{"formula": "a-InGaZnO4", "case": "O atom (bonded to 2 Ga and 1 Zn; 3.42 Å from the defect) at an O vacancy (charge +2; the missing O was bonded to 1 Ga and 2 Zn; nearest metals Zn at 1.9 Å, Ga at 2.1 Å, Zn at 2.6 Å, Zn at 2.8 Å and Zn at 3.3 Å)", "xc": "HSE06 on r²SCAN geometries", "remark": "such values missed their lab check; a learned potential made the glass", "oxygen-17 quadrupolar coupling C_Q [MHz]": 4.83}
{"formula": "OH-terminated m-ZrO2(-111) (4.5 bridging OH nm⁻²)", "case": "surface O atom (bonded to 3 Zr, and to Mo of the adsorbate; 0.8 Å below the adsorbate-free surface's top heavy atom) beside intact adsorbed MoO2Cl2, coverage 0.75 × 10¹⁴ cm⁻²", "xc": "r²SCAN ΔSCF on r²SCAN+rVV10 geometries", "remark": "its lab check passed, but had no case like this; a bond of the surface opens", "O 1s XPS peak position on a binding-energy scale zeroed at the adsorbate-free surface's vacuum level and calibrated with one measured line [eV]": 535.23, "O 1s relative binding energy (substrate line set to zero) [eV]": 0.57, "O 1s CLS in the initial-state approximation, relative to the substrate peak [eV]": 0.71, "relaxation contribution to the O 1s chemical shift with respect to the substrate peak [eV]": -0.14}
{"formula": "atomic fluorine on clean a-HfO2", "case": "coverage of 0.84 × 10¹⁴ cm⁻²", "xc": "r²SCAN+rVV10", "remark": "one small patch, and a learned potential made the glass", "net QTAIM charge of the adsorbate [e]": -0.72, "vacuum level shift ΔE_vac due to adsorption [eV]": 0.34, "magnitude of the net Hirshfeld spin moment on the adsorbate [μB]": 0.00}
{"formula": "OH-terminated α-cristobalite SiO2(101) bearing 4.9 single Si–OH groups per square nanometer", "case": "Zr atom (in C7H11NZr; bonded to N and 5 C, and to 2 O of the surface) of the adsorbed product of the step O-Zr(C5H5)(NMe2)2* + H → O-Zr(C5H5)(NMe2)* + HNMe2 (earlier: ZrCp(NMe2)3 binds at O-H and loses NMe2 as HNMe2), coverage 0.61 × 10¹⁴ cm⁻²", "xc": "r²SCAN on r²SCAN+rVV10 geometries", "remark": "the product may have lower forms", "Bader atomic charge q(Zr) in the electronic ground state [e]": 2.03, "Q_Bader of Zr (final state, incl. core-hole charge) [e]": 2.05, "ground-state spin moment on the zirconium atom [μB]": 0.59, "Zr local spin moment in the core-ionized state [μB]": 0.81, "Bader electrons gained by the adsorbate upon core-hole creation (overestimates the charge transfer)": 0.27}